DFT results

(010)-oriented AlBN2 surface [Cm], 6.8 Å thick film
functional: HSE06@PBE
EA: 2.40 eV